ωB97M-V/SMD//B3LYP-D4 run on second transition state in the aqueous cleavage of the Si-Si bond of SiH2(SiH3)-SiH3 (a cluster model of silicon) by HF2⁻, 1 further explicit water, etchant at 1 mol/L, associative path; at this point: Si-Si breaks and 2 H transfers finished: WBI(Si–Si_leaving) = 0.07, intrinsic atomic orbital partial charge on the central silicon atom = 0.89 e, IAO atomic charge on the departing Si atom = 0.00 e
r²SCAN+rVV10 run on CF2 adsorbed on Ge(111), with one Cl on each top Ge atom, coverage 0.80 per nm², intact (remark: at best metastable, as a reacted form is lower in r2SCAN+rVV10) finished: Q_Bader(adsorbate), net = 0.00 e, adsorbate-induced shift of the vacuum level = 0.04 eV
r²SCAN+rVV10//rev-vdW-DF2 run on reaction Sc(MeCp)3* → Sc(cyclo[C(CH2)CHCHCHCH])(MeCp)2* + H* on Sc/Si-terminated ScSi(010) (axes c < a < b) (remark: the same calculation in rev-vdW-DF2 missed its lab check; an adsorbed state has a lower form, perhaps behind a barrier) finished: reaction barrier measured from the adsorbed reactant = 0.96 eV
harmonic transition-state theory on rev-vdW-DF2 run on reaction SiH2I2* → SiH2I* + I* on Si-terminated MnP-type RhSi(011) (axes b < a < c) precovered with 8.8 Cl per nm², 1.58 nm² cell (remark: this method missed its lab check on clean surfaces' barriers; a lower path may have been missed) finished: lg(k_fwd/s⁻¹) at 200 °C = 3.0, lg(k_fwd/s⁻¹) at 300 °C = 4.8, lg(k_fwd/s⁻¹) at 400 °C = 6.0, log10 of the site-normalized backward rate constant in s⁻¹ at unit coverages, 300 °C = -3.0